First-principles data

| Crystal | Space group | Method | Result |
|---|---|---|---|
| CuMgMn<sub>3</sub>O<sub>8</sub> | C2/m | r2SCAN+U | energy above the convex hull 113 meV per atom; density 4.49 g/cm3 |
| La<sub>2</sub>Pt<sub>5</sub>Cu<sub>5</sub> | Pmmm | DFT-r2SCAN | real part of the dielectric function at 633 nm -4.5; imaginary part of the dielectric constant at a wavelength of 633 nm 26 |